Calculated properties

compound	system	method	remark	ε(0/-1) − E_VBM, 4H-SiC [eV]	0/-1 ionization level below the CBM of 4H-SiC [eV]	0/-1 CTL referenced to the VBM of amorphous SiO₂ [eV]	separation between the amorphous SiO₂ conduction-band edge and the 0/-1 trap level, E_C − E_t [eV]
C vacancy near the interface of SiO2 on 4H-SiC(11-20)	0.8 Å into the 4H-SiC from interface 2, at a site bonded to 1 O + 3 Si	hybrid DFT (HSE06)	one site in one model; one charge is only metastable; the defect moves or rebonds away from this site; includes a wider rearrangement of the stack; this method missed its lab check	3.80	-0.66	5.91	1.57